DFT results

hexagonal-diamond Ge [P6<sub>3</sub>/mmc, No. 194] (+3.6% biaxial strain in the (0001) plane, other dimensions held) was studied in rev-vdW-DF2, where its energy relative to the unstrained cell equals 28.04 meV/atom and its mean in-plane stress, positive in tension equals 4.742 GPa. Within SevenNet-0 (machine-learned potential), trigonal NbZrTaO<sub>6</sub> [P3m1, No. 156] is found to have a formation energy of -2.70 eV per atom. Within DFT-LDA, tetragonal Lu<sub>2</sub>MnAlO<sub>6</sub> [P4/mmm, No. 123] (on the lattice of La2MnAlO6) is found to have a spin polarisation near the Fermi level of -66.79 %. Within rev-vdW-DF2, monoclinic CoPt<sub>2</sub>NiSi<sub>4</sub> [Pm, No. 6] (-1% biaxial strain in the (010) plane) (remark: doubtful: the average over energy may be far from the value at the Fermi level itself, and can even change the other way) is found to have a density of states within about 0.2 eV of the Fermi level of 0.302 states/eV per atom. zinc-blende AlP [F-43m, No. 216] was studied in GFN1-xTB (tight binding), where its volume equals 21.5 Å³ per atom. monoclinic ScGa<sub>3</sub>O<sub>6</sub> [Cm, No. 8] (+1.6% biaxial strain in the (001) plane) was studied in DFT (PBEsol), where its energy relative to the unstrained cell equals 3.133 meV/atom and its mean in-plane stress, positive in tension equals 2.941 GPa. ZrTiSi2 [Pmn21] (-1.5% uniaxial strain along [100]) was studied in DFT (PBE), where its lattice constant a equals 3.671 Å, its lattice constant b equals 6.818 Å, its lattice constant c equals 5.196 Å, its density equals 4.987 g/cm³, its mean distance to the nearest neighbour equals 2.533 Å and its shortest distance from Ti to its first shell of neighbours equals 2.578 Å. trigonal InGaNAs [P3m1, No. 156] was studied in PET-MAD-S 1.6 (machine-learned potential) (remark: without LO-TO splitting), where its highest zone-center phonon frequency equals 614 cm⁻¹.